DFT results

- Pb₂In₄Hg₂Mn [P2/m, monoclinic], wavelength: 633, thickness: 10: r²SCAN, for the best-conducting or the mean polarisation lowest plasmon energy (best-conducting or mean polarization) 11.23 eV
- trizinc diphosphate (Zn₃(PO₄)₂) [C2, monoclinic]: HSE06 theoretical band gap 5.03 eV
- aragonite-type barium carbonate, gap: HSE06, wavelength: 589, thickness: 500: r²SCAN with independent particles and HSE06's gap, where absorption reaches 1 per μm (remark: 0.90 eV above the gap) photon energy at α = 1 × 10⁴ cm⁻¹ 7.19 eV
- copper(I) perrhenate (CuReO₄) [P3₁21, trigonal]: r²SCAN+U heat of formation -1.52 eV per atom